## monoclinic hafnium dioxide (P2_1/c, no. 14), interstitial nitrogen atom (N_i), charge 0, spin 1/2, about C1 symmetry, nucleus: O with 3 Hf at 2.04 to 2.10 Å, 3.7 Å from the atom with the most spin
DFT-HSE06 results
isotropic hyperfine parameter a for ¹⁷O: -1.95 MHz
oxygen-17 anisotropic hyperfine constant b, defined by A∥ = a + 2b: -1.20 MHz
¹⁷O quadrupole coupling constant: -1.07 MHz
η: 0.61
Voronoi spin population of the atom: 0.006 electrons
local p-channel spin population (PAW-sphere projection): 0.005 electrons

## alpha-quartz silicon dioxide (P3_221, no. 154), pair made of an interstitial hydrogen atom and an interstitial hydrogen atom (H_i–H_i), charge -1, spin 1/2, about C2 symmetry, nucleus: O with 2 Si at 1.60 to 1.63 Å, 2.78 Å from the atom with the most spin, mean of 2 alike
DFT-HSE06 results
remark: this charge is never the stable one
isotropic hyperfine parameter a for ¹⁷O: -2.03 MHz
oxygen-17 anisotropic hyperfine constant b, defined by A∥ = a + 2b: -1.25 MHz
¹⁷O quadrupole coupling constant: -5.48 MHz
η: 0.13
Voronoi spin population of the atom: 0.008 electrons
local p-channel spin population (PAW-sphere projection): 0.005 electrons

## corundum (aluminium oxide), pair made of a nitrogen dopant on an oxygen site and an oxygen vacancy defect (NO–VO), charge 0, spin 1/2, about C1 symmetry, nucleus: O with 4 Al at 1.88 to 2.00 Å, 1.94 Å from the atom with the most spin
PBEsol on HSE06 geometries results
isotropic hyperfine parameter a for ¹⁷O: -28.4 MHz
oxygen-17 anisotropic hyperfine constant b, defined by A∥ = a + 2b: -4.24 MHz
¹⁷O quadrupole coupling constant: 2.77 MHz
Voronoi spin population of the atom: 0.031 electrons

## monoclinic zirconium oxide (P2_1/c, no. 14), antimony dopant on a zirconium site (SbZr), charge 0, spin 1/2, about C1 symmetry, nucleus: O with 1 Sb at 2.04 Å and 2 Zr at 2.09 to 2.17 Å, 2.04 Å from the atom with the most spin
r2SCAN on HSE06 geometries results
remark: this charge is never the stable one; in a test radical the isotropic part was over 25% off the all-electron value
isotropic hyperfine parameter a for ¹⁷O: -67.0 MHz
oxygen-17 anisotropic hyperfine constant b, defined by A∥ = a + 2b: -14.0 MHz

## monoclinic InGaZnO4 (indium gallium zinc oxide) (P2/m, no. 10), pair made of an interstitial fluorine atom and an interstitial hydrogen atom (F_i–H_i), Ga and Zn ordered in rows, charge +1, spin 1/2, about C1 symmetry, nucleus: O with 2 Ga at 1.81 to 2.07 Å and 1 Zn at 2.02 Å, 2.25 Å from the atom with the most spin
DD-PBE0 on HSE06 geometries results
remark: a lower, rearranged state exists
isotropic hyperfine parameter a for ¹⁷O: -41.6 MHz
oxygen-17 anisotropic hyperfine constant b, defined by A∥ = a + 2b: -60.6 MHz
¹⁷O quadrupole coupling constant: -4.63 MHz
Voronoi spin population of the atom: 0.360 electrons

## anatase titania, copper dopant on a titanium site (CuTi), charge -2, spin 1/2, about C2v symmetry, nucleus: O with 2 Ti at 1.86 to 1.93 Å and 1 Cu at 1.96 Å, 1.96 Å from the atom with the most spin, mean of 2 alike
DD-PBE0 on HSE06 geometries results
isotropic hyperfine parameter a for ¹⁷O: -45.2 MHz
oxygen-17 anisotropic hyperfine constant b, defined by A∥ = a + 2b: -8.99 MHz
¹⁷O quadrupole coupling constant: -2.15 MHz
Voronoi spin population of the atom: 0.052 electrons

## monoclinic HfZrO4 (hafnium zirconate) (Pc, no. 7), pair made of an aluminum dopant on a hafnium site and an oxygen vacancy defect (AlHf–VO), polar orthorhombic phase, Hf and Zr in alternate (001) planes, charge 0, spin 1/2, on the O site with 2 Hf and 2 Zr at a mean 2.19 Å, about C1 symmetry, nucleus: O with 2 Hf at 2.14 to 2.21 Å and 2 Zr at 2.14 to 2.26 Å, 2.21 Å from the atom with the most spin
DD-PBE0 on HSE06 geometries results
isotropic hyperfine parameter a for ¹⁷O: -11.1 MHz
oxygen-17 anisotropic hyperfine constant b, defined by A∥ = a + 2b: -3.53 MHz
¹⁷O quadrupole coupling constant: -1.42 MHz
Voronoi spin population of the atom: 0.057 electrons

## beta-Ga2O3 (C2/m), interstitial N, charge +2, spin 1/2, about C1 symmetry, nucleus: O with 1 N at 1.30 Å and 2 Ga at 1.99 to 2.17 Å, 1.3 Å from the atom with the most spin
DFT-HSE06 results
isotropic hyperfine parameter a for ¹⁷O: -13.9 MHz
oxygen-17 anisotropic hyperfine constant b, defined by A∥ = a + 2b: -27.8 MHz
¹⁷O quadrupole coupling constant: -12.0 MHz
η: 0.73
Voronoi spin population of the atom: 0.144 electrons
Ns↑ − Ns↓ in the atom's PAW sphere: 0.002 electrons